Relaxed structures from a DFT study of the reaction Si3H8* → SiH3SiHSiH3* + H* on Si-terminated NbSi2(10-12) precovered with 9.1 Cl per nm²

They can include metastable forms and reference structures, such as a clean host or a free molecule. Learned potentials proposed many of the starting structures, and made any amorphous part.

A slab (Cl14Nb27Si60), relaxed in rev-vdW-DF2 with the first 45 atoms held:
101
Lattice="14.3393 0 0 -4.658 10.7008 0 0 0 27.5" pbc="T T F"
Si 10.837 1.617 6
Si 6.56 2.243 6.037
Si -0.275 5.184 6
Si 9.787 5.81 6.037
Si 2.952 8.751 6
Si -1.325 9.377 6.037
Si 13.782 0.504 6.487
Si 2.67 4.071 6.487
Si 5.897 7.638 6.487
Nb 8.364 0.541 6.881
Si 4.105 1.081 6.863
Nb 11.592 4.108 6.881
Si 7.332 4.648 6.863
Nb 0.479 7.674 6.881
Si 10.559 8.215 6.863
Nb 0.284 2.986 7.313
Nb 3.511 6.553 7.313
Nb 6.738 10.12 7.313
Nb 1.702 0.082 7.744
Nb 4.929 3.648 7.744
Nb 8.156 7.215 7.744
Si 9.119 3.031 7.763
Si -1.993 6.598 7.763
Si 1.234 10.165 7.763
Si 12.238 1.901 8.138
Si 1.126 5.468 8.138
Si 4.353 9.035 8.138
Si 6.803 2.023 8.588
Si 2.526 2.649 8.626
Si 10.03 5.59 8.588
Si 5.753 6.216 8.626
Si -1.082 9.157 8.588
Si 8.981 9.783 8.626
Si 9.748 0.911 9.076
Si -1.364 4.478 9.076
Si 1.863 8.045 9.076
Nb 4.331 0.947 9.47
Si 0.071 1.487 9.451
Nb 7.558 4.514 9.47
Si 3.298 5.054 9.451
Nb 10.785 8.081 9.47
Si 6.525 8.621 9.451
Nb 10.589 3.393 9.901
Nb -0.523 6.96 9.901
Nb 2.704 10.526 9.901
Nb 12.001 0.484 10.303
Si 5.08 3.435 10.329
Si 8.306 6.993 10.314
Nb 4.136 7.61 10.327
Si -2.746 10.597 10.346
Nb 0.886 4.067 10.378
Si 8.216 2.287 10.664
Si 11.433 5.856 10.699
Si 0.336 9.413 10.703
Si 12.819 2.942 10.998
Si 9.138 9.491 11.127
Si 2.714 2.459 11.175
Si 1.757 6.709 11.209
Si 5.957 5.967 11.255
Si 4.935 10.222 11.276
Si 5.704 1.307 11.641
Si 8.993 4.928 11.677
Si -2.158 8.431 11.66
Nb 3.524 4.977 12.049
Nb 6.761 8.506 11.99
Nb 0.281 1.346 12.097
Si 10.44 1.823 12.079
Si -0.759 5.726 12.144
Si 2.479 9.084 12.193
Nb 6.612 3.709 12.384
Nb 9.82 7.313 12.393
Nb 3.286 0.204 12.584
Si 12.31 0.144 12.844
Nb 7.928 0.985 12.847
Nb 11.297 4.336 12.797
Si 4.423 7.985 12.925
Nb 0.029 8.1 12.896
Si -0.431 3.624 13.034
Si -3.757 9.733 13.015
Si 4.205 2.717 13.075
Si 7.502 6.317 13.219
Si 8.988 3.234 13.363
Si 1.381 5.592 13.449
Si -2.305 6.686 13.738
Si 1.097 10.414 13.696
Si 12.334 2.115 13.985
Cl 1.741 1.511 14.219
Cl 4.279 6.223 14.22
Si 6.099 9.402 14.253
Cl 6.558 2.51 14.675
Cl 9.697 8.721 14.718
Cl -1.42 9.37 14.663
Cl 9.224 0.126 14.914
Cl 1.357 7.262 14.932
Cl 9.987 3.983 15.105
Cl 0.563 4.293 15.151
Cl 7.362 5.907 15.283
Cl -2.125 6.49 15.827
Cl 1.357 10.327 15.799
Cl 12.618 1.842 16.027
Cl 6.673 8.984 16.187
